DFT results

C4H8AgNO3S2 [P21/c]; r²SCAN+rVV10; a-axis hole effective mass 1.4 mₑ; effective mass of holes along c* 5.8 mₑ; hole mass along the b-axis 16 mₑ
RbBBr3 [Pnnm]; r²SCAN+rVV10; a-axis hole effective mass 1.5 mₑ; hole effective mass along c 4.1 mₑ; hole mass along the b-axis 11 mₑ
lithium praseodymium phosphide (Li3PrP2) [No. 164]; DFT-r2SCAN; in-plane (ab) hole effective mass 1.1 mₑ; hole effective mass along c 0.17 mₑ
ordered Cs0.5Rb1.5KBi [No. 156]; r²SCAN+rVV10; in-plane (ab) hole effective mass 2.9 mₑ; hole effective mass along c 3.3 mₑ
cesium praseodymium thulium sulfide (Cs3Pr2TmS6) [No. 12]; r²SCAN+rVV10; a-axis hole effective mass 0.79 mₑ; hole mass along the b-axis 0.79 mₑ; effective mass of holes along c* 4.3 mₑ
strontium silver uranium selenide (Sr2Ag2USe5) [No. 12]; r²SCAN+rVV10; hole mass along the b-axis 0.57 mₑ; a-axis hole effective mass 7.6 mₑ
C4H5LiO2 [No. 15]; r²SCAN+rVV10; hole effective mass perpendicular to the bc plane 1.7 mₑ; hole effective mass along c 2.5 mₑ; hole mass along the b-axis 5.8 mₑ
ScHBr2 [P63/mmc]; r²SCAN+rVV10; in-plane (ab) hole effective mass 1.6 mₑ; hole effective mass along c 0.69 mₑ
lithium ruthenium oxide (Li5RuO5) [No. 12]; DFT-r2SCAN; m_h at 6° to [001] 4.1 mₑ; hole eff. mass (6° from bc-plane normal) 4.8 mₑ; hole mass along the b-axis 8.9 mₑ
CuCdGaS3 [Cm]; DFT-r2SCAN; hole mass along the b-axis 0.32 mₑ; m_h at 2° to [001] 1.8 mₑ; hole eff. mass (2° from bc-plane normal) 44 mₑ
C2H3K2O5P [P21/c]; r²SCAN+rVV10; hole mass along the b-axis 30 mₑ
HoMnTeO6 [C2/c]; r²SCAN+U; effective hole mass along a direction 4° from the a axis 5.9 mₑ
SrAu2SiS4 [No. 23]; r²SCAN+rVV10; hole effective mass along c 0.30 mₑ; hole mass along the b-axis 0.43 mₑ; a-axis hole effective mass 1.6 mₑ
cesium indium oxide (CsIn3O5) [No. 62]; DFT-r2SCAN; a-axis hole effective mass 7.2 mₑ; hole mass along the b-axis 7.6 mₑ; hole effective mass along c 16 mₑ
barium yttrium uranium oxide (Ba3YU2O9) [No. 8]; r²SCAN+U; hole mass along the b-axis 7.7 mₑ
C10H8B2N4F4 [No. 12]; r²SCAN+rVV10; hole eff. mass (5° from bc-plane normal) 0.77 mₑ; hole mass along the b-axis 3.0 mₑ; m_h at 5° to [001] 4.4 mₑ
Cs5AgO2Te [No. 123]; r²SCAN+rVV10; in-plane (ab) hole effective mass 1.3 mₑ; hole effective mass along c 29 mₑ
MgHBr [No. 61]; r²SCAN+rVV10; a-axis hole effective mass 0.85 mₑ; hole mass along the b-axis 2.9 mₑ; hole effective mass along c 3.4 mₑ
C17H11N5O2 [No. 2]; r²SCAN+rVV10; effective mass of holes in a direction inclined at 23° to [01−1] 0.54 mₑ; effective hole mass along a direction 4° from the a axis 6.8 mₑ
magnesium tantalum niobium oxide (MgTaNbO6) [No. 18]; DFT-r2SCAN; a-axis hole effective mass 3.6 mₑ; hole effective mass along c 4.9 mₑ; hole mass along the b-axis 8.9 mₑ
Ba2MgFe2B2P4O18 [No. 2]; r²SCAN+U; a-axis hole effective mass 17 mₑ
cesium promethium indium bromide (CsPmIn2Br6) [No. 146]; r²SCAN+rVV10; in-plane (ab) hole effective mass 2.0 mₑ; hole effective mass along c 5.3 mₑ
ZnFe2(SO4)4·14H2O [P-1]; r²SCAN+U+rVV10; hole eff. mass (9° from bc-plane normal) 5.0 mₑ; hole mass m_h at 9° off the b-axis 15 mₑ
AuSnAsTe3 [P21/m]; r²SCAN+rVV10; hole mass along the b-axis 0.14 mₑ; effective mass of holes in a direction inclined at 12° to [101] 0.63 mₑ; effective mass of holes in a direction inclined at 2° to [10−1] 1.1 mₑ
cesium cobalt palladium bromide (CsCo2PdBr8) [No. 148]; r²SCAN+U+rVV10; in-plane (ab) hole effective mass 2.2 mₑ; hole effective mass along c 1.9 mₑ
Y4MnOS6 [No. 186]; DFT-r2SCAN; in-plane (ab) hole effective mass 2.7 mₑ; hole effective mass along c 1.8 mₑ
cesium thallium platinum oxide (Cs2Tl2PtO6) [No. 12]; DFT-r2SCAN; hole mass along the b-axis 1.5 mₑ; effective hole mass along a direction 10° from the a axis 3.1 mₑ; valence-band hole effective mass at an angle of 10° to the reciprocal axis c* 9.2 mₑ
CaPb2(BO3)2 [C2/m]; DFT-r2SCAN; hole mass along the b-axis 0.65 mₑ; effective hole mass along a direction 2° from the a axis 4.2 mₑ; valence-band hole effective mass at an angle of 2° to the reciprocal axis c* 11 mₑ
Sc2TeSe2 [No. 71]; r²SCAN+rVV10; a-axis hole effective mass 0.15 mₑ; hole effective mass along c 0.46 mₑ; hole mass along the b-axis 0.55 mₑ
FrBrF4 [No. 71]; DFT-r2SCAN; hole mass along the b-axis 2.9 mₑ; a-axis hole effective mass 3.5 mₑ
AgP3O9 [No. 20]; DFT-r2SCAN; hole mass along the b-axis 0.92 mₑ; a-axis hole effective mass 0.98 mₑ; hole effective mass along c 23 mₑ
yttrium oxide sulfide [No. 71]; DFT-r2SCAN; hole mass along the b-axis 0.75 mₑ; a-axis hole effective mass 3.7 mₑ; hole effective mass along c 22 mₑ